r2SCAN+SOC gives Al$_6$AsPS$_4$ in C2/m (with the lattice vectors of Sc$_6$AsPS$_4$) a mean density of states in a window of roughly ±0.4 eV centred on E$_F$ of 0.278 states/eV per atom. HSE06 gives Co$_4$Ni$_2$AlIn$_5$ intermetallic in I4/mmm a mean density of states in a window of roughly ±0.4 eV centred on E$_F$ of 0.249 states/eV per atom. PBEsol+D3(BJ) gives In$_4$Al$_2$NSb$_5$ in Pm a mean density of states in a window of roughly ±0.4 eV centred on E$_F$ of 0.172 states/eV per atom. r2SCAN predicts that BaSrLaHfO$_6$ in Cm has a mean density of states in a window of roughly ±0.4 eV centred on E$_F$ of 0.928 states/eV per atom and a Γ-point frequency of the computational cell's topmost phonon branch of 689.0 cm-1. LDA predicts that B2 RuGa in Pm-3m has a mean density of states in a window of roughly ±0.4 eV centred on E$_F$ of 0.804 states/eV per atom. LAK predicts that Ni$_2$MoWGe$_4$Si$_4$ in C222 (with the lattice vectors of Ti$_2$MoWGe$_4$Si$_4$) has a mean density of states in a window of roughly ±0.4 eV centred on E$_F$ of 0.617 states/eV per atom. PBEsol predicts that TaNbGa$_2$ intermetallic in Pm has a mean density of states in a window of roughly ±0.4 eV centred on E$_F$ of 0.287 states/eV per atom, a Γ-point frequency of the computational cell's topmost phonon branch of 309.0 cm-1 and a ΔE$_{mix}$ vs. Cmcm NbGa and Cmcm TaGa of -2.188 meV atom⁻¹. LDA gives Ca$_2$Ag intermetallic in I4/mcm a mean density of states in a window of roughly ±0.4 eV centred on E$_F$ of 0.793 states/eV per atom. LDA gives Hf$_3$NiIr$_2$Cu$_3$Al$_3$ in Imm2 a mean density of states in a window of roughly ±0.4 eV centred on E$_F$ of 0.509 states/eV per atom. PBEsol gives MoN in I4/mmm (on the lattice of CrN) a mean density of states in a window of roughly ±0.4 eV centred on E$_F$ of 0.601 states/eV per atom and a Γ-point frequency of the computational cell's topmost phonon branch of 635.7 cm-1. SOGGA predicts that BaSrCd4Ag2Zn2 in Amm2 has a mean density of states in a window of roughly ±0.4 eV centred on E$_F$ of 0.550 states/eV per atom. r2SCAN gives MgYAl$_4$ intermetallic in P$\bar{3}$m1 a mean density of states in a window of roughly ±0.4 eV centred on E$_F$ of 0.424 states/eV per atom. TPSS predicts that SiGe7 in R3 has a mean density of states in a window of roughly ±0.4 eV centred on E$_F$ of 0.219 states/eV per atom. BEEF-vdW predicts that La$_3$YLu$_2$Se$_3$S$_3$ in Cm has a mean density of states in a window of roughly ±0.4 eV centred on E$_F$ of 0.531 states/eV per atom. HSE06 predicts that Ba3Ti2S6 in I4/mmm (-0.5% biaxial strain in the (001) plane) (remark: doubtful: the run may have ended in a false, metastable or unconverged electronic or spin state) has a mean density of states in a window of roughly ±0.4 eV centred on E$_F$ of 0.459 states/eV per atom, an electron spin polarization in an energy window around E$_F$ of 40.08 % and a maximum site-projected spin moment of 0.223 μ_B. r2SCAN+rVV10 predicts that ZrW$_3$S$_7$Se in P3m1 has a mean density of states in a window of roughly ±0.4 eV centred on E$_F$ of 0.350 states/eV per atom. LDA gives Ta$_3$W$_6$NbCo$_2$ intermetallic in Immm a mean density of states in a window of roughly ±0.4 eV centred on E$_F$ of 0.871 states/eV per atom, an electron spin polarization in an energy window around E$_F$ of -1.94 % and a maximum site-projected spin moment of 0.871 μ_B. rev-vdW-DF2 predicts that In$_2$AsN in P4/mmm has a mean density of states in a window of roughly ±0.4 eV centred on E$_F$ of 0.473 states/eV per atom. r2SCAN predicts that lanthanum cobalt silicide (LaCoSi) in P4/nmm has a mean density of states in a window of roughly ±0.4 eV centred on E$_F$ of 0.609 states/eV per atom, an electron spin polarization in an energy window around E$_F$ of 12.01 % and a maximum site-projected spin moment of 0.657 μ_B. r2SCAN+D3(BJ) predicts that tantalum niobium sulfide (Ta$_3$NbS$_8$) in R$\bar{3}$m (with the lattice vectors of Ta$_3$NbSe$_8$) has a mean density of states in a window of roughly ±0.4 eV centred on E$_F$ of 0.539 states/eV per atom. r2SCAN gives Ag$_3$Tl$_3$Te$_4$Se$_2$ in C2/m a mean density of states in a window of roughly ±0.4 eV centred on E$_F$ of 0.567 states/eV per atom, a Γ-point frequency of the computational cell's topmost phonon branch of 139.0 cm-1 and a ΔE$_{mix}$ vs. R$\bar{3}$m AgTlSe$_2$ and R$\bar{3}$m AgTlTe$_2$ of 2.953 meV atom⁻¹. HSE06 gives Ta$_2$Nb$_2$Pt intermetallic in Cm a mean density of states in a window of roughly ±0.4 eV centred on E$_F$ of 0.636 states/eV per atom, an arithmetic mean of the Voigt and Reuss shear moduli of 77.11 GPa, a Hill Young's modulus E$_H$ of 206.6 GPa, a Γ-point frequency of the computational cell's topmost phonon branch of 228.6 cm-1, a ΔE$_{mix}$ vs. C2/m Nb$_4$Pt and C2/m Ta$_4$Pt of -1.613 meV atom⁻¹ and a ν$_H$ of 0.339. r2SCAN+SOC predicts that SrCaPt$_2$Ga intermetallic in C2 has a mean density of states in a window of roughly ±0.4 eV centred on E$_F$ of 0.394 states/eV per atom and a ΔE$_{mix}$ vs. Immm Ca$_2$Pt$_2$Ga and Immm Sr$_2$Pt$_2$Ga of 10.40 meV atom⁻¹. r2SCAN+SOC gives ZrTi4MoN6 in P3m1 a mean density of states in a window of roughly ±0.4 eV centred on E$_F$ of 0.451 states/eV per atom. HSEsol predicts that vanadium copper rhenium arsenide (V$_4$CuRe$_3$As$_4$) in I4mm has a mean density of states in a window of roughly ±0.4 eV centred on E$_F$ of 0.335 states/eV per atom. HSE12s predicts that lutetium sulfide (Lu$_3$S$_4$) in C2/m has a mean density of states in a window of roughly ±0.4 eV centred on E$_F$ of 0.204 states/eV per atom. r2SCAN gives manganese zinc carbide (Mn$_3$ZnC) in Pm$\bar{3}$m (remark: doubtful: two programs disagree under PBEsol) a mean density of states in a window of roughly ±0.4 eV centred on E$_F$ of 0.398 states/eV per atom. HSE06 predicts that lanthanum zirconium germanide (LaZrGe) in Fmmm has a mean density of states in a window of roughly ±0.4 eV centred on E$_F$ of 1.056 states/eV per atom. rVV10 gives palladium platinum selenide (Pd$_2$PtSe$_6$) in R$\bar{3}$ a mean density of states in a window of roughly ±0.4 eV centred on E$_F$ of 0.407 states/eV per atom, an arithmetic mean of the Voigt and Reuss shear moduli of 25.71 GPa, a Hill Young's modulus E$_H$ of 67.56 GPa, a Γ-point frequency of the computational cell's topmost phonon branch of 210.9 cm-1, a ΔE$_{mix}$ vs. P$\bar{3}$m1 PdSe$_2$ and P$\bar{3}$m1 PtSe$_2$ of 2.909 meV atom⁻¹ and a ν$_H$ of 0.314. HSE06 predicts that Pt2Ni2Cu3Ru in Fmmm has a mean density of states in a window of roughly ±0.4 eV centred on E$_F$ of 0.681 states/eV per atom, a Γ-point frequency of the computational cell's topmost phonon branch of 269.9 cm-1 and a ΔE$_{mix}$ vs. P4/mmm PtNiCu$_2$ and P4/mmm PtNiRu$_2$ of 62.40 meV atom⁻¹. LDA predicts that zirconium titanium niobium germanide (Zr$_4$TiNb$_3$Ge$_4$) in I$\bar{4}$2m has a mean density of states in a window of roughly ±0.4 eV centred on E$_F$ of 0.562 states/eV per atom. optB86b-vdW predicts that cesium cobalt rhodium sulfide (Cs$_2$CoRhS$_4$) in Imm2 has a mean density of states in a window of roughly ±0.4 eV centred on E$_F$ of 0.685 states/eV per atom, an electron spin polarization in an energy window around E$_F$ of -22.45 % and a maximum site-projected spin moment of 1.082 μ_B.